DFT results

- 3C-SiC (F-43m) with As on 0.926% of the Si sites (4.5×10²⁰ cm⁻³), periodic array of neutral dopants, at the undoped r2SCAN lattice, no spin-orbit coupling: DFT-r2SCAN (remark: the same calculation in HSE06 missed its lab check) ε_F − ε_v 2.013 eV, optical m* for n-type carriers 0.328 mₑ, unscreened plasma frequency 1.37 eV
- amorphous In-Ga-Zn-O (In:Ga:Zn = 2:1:1), In atom (with a share of the trapped electrons; neighbours O at 2.09, 2.31, 2.34, 2.48 and 2.59 Å; nearest metal In at 3.18 Å; 1.75 Å from the defect) at an O vacancy (charge 0; the missing O was bonded to 2 In and 1 Ga; nearest metals In at 1.6 Å, In at 1.8 Å, In at 2.7 Å, Ga at 2.8 Å and Ga at 3.4 Å): DFT-r2SCAN (remark: not checked against measurements; a learned potential made the glass; with the core hole its sign may differ) initial-state In 1s core-level binding energy shift relative to the In average in the defect-free film 0.58 eV, initial-state chemical shift of the In 1s XPS binding energy from the same atom's defect-free value 0.09 eV